Computed values

## amorphous InGaZnO4 with a surface OH density of 6.9 nm⁻², surface Ga atom (bonded to 5 O; 4.4 Å below the adsorbate-free surface's top heavy atom) beside intact adsorbed Si2Cl6, coverage 0.86 per nm²
PBEsol ΔSCF on r2SCAN+rVV10 geometries results
remark: its lab check passed, but had no case like this; one small patch, and a learned potential made the glass; the surface is metastable, as it has a lower form; at best metastable, as a reacted form is lower; a bond of the surface opens
Ga 2p3/2 core-level shift with respect to the substrate line: -0.05 eV

## bare (10-10) face of GaN, surface Ga atom (bonded to 3 N, and to Cl of the adsorbate; 0.1 Å above the adsorbate-free surface's top heavy atom) beside reacted BCl3 (split into BCl2 (on N) and Cl (on Ga)), coverage 1.01 per nm²
HSE06 ΔSCF on r2SCAN+rVV10 geometries results
remark: its lab check passed, but had no case like this; other products may be lower
Ga 2p3/2 core-level shift with respect to the substrate line: 0.01 eV